First-principles data

hybrid DFT (HSE06) predicts that interstitial O near the interface of monoclinic HfO2(001) on amorphous SiO2 (0.3 Å into the monoclinic HfO2 from interface 2, bonded to 2 O at charge +2, bonded to 2 Hf + 1 Si at charge -2) (remark: one site in one model; this method missed its lab check) has an a_iso (17O, atom with the most spin, q = -1) of -46.0 MHz.
r2SCAN+rVV10 predicts that the reaction O-H* + O-Ta(OEt)4* → (O)2Ta(OEt)3* + EtOH (later ligand exchange; following O-H* + Ta(OEt)5 → O-Ta(OEt)4* + EtOH; the grafted Ta is bonded to one O and one OH of the surface) on amorphous SiO2 surface with 4.1 OH groups per square nanometer (in-plane supercell area of 1.45 nm²) (remark: not checked against measurements; one patch of a glass that a learned potential made) has a reaction energy to the separated products of 0.83 eV, a reaction energy, separated-product limit, at the best site found of 0.74 eV, an E_adsorbed products − E_reactants, before desorption of -0.20 eV and a gaseous product desorption energy of 1.03 eV.
BEEF-vdW on rev-vdW-DF2 geometries predicts that an ordered monolayer of the carboxylic acid C19H38O2 (R-COOH → RCOO* + H*, R = octadecyl, H* on a surface anion) on bare AlN(10-10) (2.59 molecules per nm², 2 per cell) (remark: this kind of calculation missed its lab check; such changes were mostly too negative) has a ΔΦ (vacuum level shift, no band bending) of -1.35 eV.
HSE06-D3(BJ)//r2SCAN+rVV10 with a CCSD(T) cluster correction gives the reaction SiH3Cl(g) → SiH2Cl* + H* (dissociative adsorption) at the two atoms of the upper terrace's last dimer (bare Si and bare Si) on Si(001)-(2×1):H surface with SB steps of the rebonded type, bare only at the reaction site (A = 4.73 nm² per surface cell) (remark: not checked against measurements) a ΔE_ads before reaction (negative if bound) of -0.36 eV and a reaction energy ΔE, separated reactants → product of -2.21 eV.
PBE0-D3(BJ)/SMD//B3LYP-D4 predicts that the aqueous-phase hydrolysis of the Si-O linkage by H3O⁺ in the Si(OH)2F-OSi(OH)3 cluster representing SiO2 (2 additional explicit water molecules, 1 M etchant, associative mechanism) (remark: this method missed its lab check; the change with temperature is unreliable; probably too high, as the hydronium must stay beside the bond) has a common logarithm of the transition-state theory (TST) rate per bond per second in 1 molar etchant at 80 °C of -1.3 and a common logarithm of the transition-state theory (TST) rate per bond per second in 1 molar etchant at 160 °C of -0.6.
DFT (r2SCAN) predicts that Os on Ti's site in rutile TiO2 (space group P42/mnm) (net spin 1 μB at charge -1 and 0 μB at charge -2) (remark: the spin is unsure; depends on the cell's size; such barriers missed their lab check, and real ones can be far lower) has a classical thermal barrier for electron capture from the 1D configuration-coordinate model, starting charge state -1 of 0.04 eV and a nonradiative electron capture barrier in the Marcus approximation, charge state -1 before capture of 0.04 eV.
r2SCAN+rVV10//rev-vdW-DF2 predicts that the reaction Hf(NH3)CpCl* → Hf(NH3)(Cp)* + Cl* on Hf/N-terminated HfN(100) (remark: the same calculation in rev-vdW-DF2 missed its lab check) has a reaction barrier measured from the adsorbed reactant of 0.48 eV.
DFT (r2SCAN) gives the 13 O atoms (those within 4 Å of the defect) at an O vacancy (charge 0; the missing O was bonded to 1 Ga and 3 Zn; nearest metals Ga at 1.6 Å, Zn at 1.7 Å, Zn at 2.6 Å, Zn at 2.8 Å and Ga at 3.2 Å) in amorphous Ga-Zn oxide (Ga:Zn = 1:5) (remark: not checked against measurements; a learned potential made the glass) a mean O 1s ΔBE (initial state, same atoms, defective minus defect-free) of 0.04 eV.
hybrid DFT (HSE06) predicts that a vacant O site with NH introduced, near the interface of amorphous La2O3 on amorphous SiO2 (distance from interface 1 into the amorphous La2O3: 1.8 Å) (remark: one site in one model; the passivant doesn't stay bonded at the defect) has a net spin moment, q = +6 of 0.00 μB.
r2SCAN+rVV10 gives the band of the antisymmetric Si-O stretch of O bonded to C and Si (one mode per cell) at the reacting site after the step O-H* + SiPh(OMe)3 → O-SiPh(OMe)2* + MeOH on hydroxylated α-Al2O3(0001), with 15.3 bridging OH per nm² (1.4 nm² cell) (remark: such values missed their lab check in r2SCAN+rVV10; the product may have lower forms) a harmonic vibrational frequency of 784 1/cm.
optB88-vdW//rev-vdW-DF2 gives the reaction AlH(CH3)2* → AlH(CH3)* + CH3* on Al-terminated θ-CuAl2(001) precovered with 2.2 hfac per nm² (1.83 nm² cell, hfac: hexafluoroacetylacetonate) (remark: the same calculation in rev-vdW-DF2 missed its lab check on clean surfaces' barriers; counts from the reactant's rearranged layer; the search may have missed a lower arrangement of the layer) a transition-state energy referenced to the vapour-phase reactant of -1.34 eV.
PBE0-D3(BJ) on r2SCAN+rVV10 geometries gives the reaction Nb-O + H2S → Nb-SH + H-O of one molecule with one Nb-O bond in vitreous Nb2O5 (lowest located in a site search for this bond type) (remark: barely checked against measurements; a learned potential made the glass; probably about 0.2 eV too low, to judge by coupled cluster on molecules; the search is unsure in glasses with a metal; the molecule may have easier ways to react; the attacked bond doesn't fully break; a higher saddle may lie on the way) a barrier height ΔE‡ relative to the infinitely separated molecule and glass of -0.08 eV.
RPBE//rev-vdW-DF2 predicts that Ti(CH3)Cl3(ads) → TiCl3(ads) + CH3(ads) on Al3Ti(110) (Al termination, Ti precoverage 17.9 nm⁻²) (in-plane cell area 1.4 nm²) (remark: the saddle has no imaginary mode on a rigid slab; the surface itself rearranges; the clean surface was searched harder than the layer) has a ΔE_TS relative to the clean surface (gas-phase reference for both) of -4.05 eV.
HSE06 ΔSCF gives an In atom (bonded to 3 O at 2.00 to 2.27 Å and 1 N at 2.09 Å; bonded to the added N; 0.1 Å into the amorphous SiO2 from the interface) at an O vacancy with added N (charge -1; 1.3 Å into the amorphous InGaZnO4 from the interface) in a stack of amorphous InGaZnO4 capped with amorphous SiO2 (remark: atoms' shifts narrowly missed their lab check; one small model of the interface; includes this model's interface dipole) a ΔE_B(In 3d) referenced to the average line position inside the a-InGaZnO4 layer without the defect of -0.49 eV.
r2SCAN+rVV10 gives a gain peak (mostly the symmetric C-H stretch of CH2 bonded to C and Zn) in the infrared difference spectrum (after less before, reacting groups only, field normal to the surface, 20 cm-1 line width) of the step ZnEt2 → ZnEt* + Et* on Ru(0001) covered by a quarter monolayer of hcp-hollow O in a (2×2) structure (in-plane cell area of 1.0 nm²) (remark: such values missed their lab check in r2SCAN+rVV10; the product may have lower forms) a harmonic vibrational frequency of 3017 1/cm.
HSE06+D3(BJ)//r2SCAN+rVV10 gives a 2-atom Mn cluster on monolayer MoSe2 (unreacted with the surface) (remark: the same calculation in r2SCAN+rVV10 missed its lab check; rests on an intact structure that is metastable against reacting with the surface) an energy difference between heaped or upright and flat-lying structures (former minus latter) of 1.11 eV.